Simulation summary

HfTiSe2Te2 (P-3m1), +1.5% uniaxial strain along [11-20] by DFT (LDA) => density of electronic states g(E) within roughly 0.2 eV on either side of the Fermi level 0.433 states/eV per atom, strain-induced change in total energy 1.096 meV atom⁻¹, uniaxial stress (tension positive) 1.193 GPa
Cu₂MgRh (I4/mmm) by TPSS => density of electronic states g(E) within roughly 0.2 eV on either side of the Fermi level 0.553 states/eV per atom, mean Fermi velocity ⟨v_F⟩ 4.294 10⁵ m/s
MnP-type NiSi by DFT (LDA) (remark: doubtful) => density of electronic states g(E) within roughly 0.2 eV on either side of the Fermi level 0.232 states/eV per atom
CrNY₂ (R-3m) by PBEsol+SOC => density of electronic states g(E) within roughly 0.2 eV on either side of the Fermi level 0.954 states/eV per atom, maximum local spin moment 3.765 Bohr magnetons, maximum absolute m_orb over all atomic sites 0.024 Bohr magnetons
Au2Al (P21/m) by DFT (r2SCAN) => density of electronic states g(E) within roughly 0.2 eV on either side of the Fermi level 0.217 states/eV per atom
GeIrMo (F-43m), on the lattice of TiIrGe by DFT (r2SCAN) => density of electronic states g(E) within roughly 0.2 eV on either side of the Fermi level 0.791 states/eV per atom, mean Fermi velocity ⟨v_F⟩ 3.552 10⁵ m/s, unscreened plasma energy averaged over polarisation directions 4.509 eV, ρ × λ (directional average) 9.695 10⁻¹⁶ Ω m²
Al₂AsIn₂N₃ (Pm), -1% biaxial strain in the (001) plane by r²SCAN+SOC => density of electronic states g(E) within roughly 0.2 eV on either side of the Fermi level 0.110 states/eV per atom, strain-induced change in total energy 2.218 meV atom⁻¹, average of the two in-plane principal stresses (tension taken as positive) -2.362 GPa
GeSi₅TaTi₂ (C2) by hybrid DFT (HSE06) => density of electronic states g(E) within roughly 0.2 eV on either side of the Fermi level 0.231 states/eV per atom
C₄Sn₂TiV (P3m1) by optPBE-vdW => density of electronic states g(E) within roughly 0.2 eV on either side of the Fermi level 0.390 states/eV per atom
Al₃Ru₂Ti (P4/mmm) by HISS => density of electronic states g(E) within roughly 0.2 eV on either side of the Fermi level 0.352 states/eV per atom
N₃Sc₂Zr (Immm) by BEEF-vdW => density of electronic states g(E) within roughly 0.2 eV on either side of the Fermi level 0.199 states/eV per atom
Al₄Ca₃Ga₂ (P-62m) by hybrid DFT (HSE06) (remark: doubtful) => density of electronic states g(E) within roughly 0.2 eV on either side of the Fermi level 0.275 states/eV per atom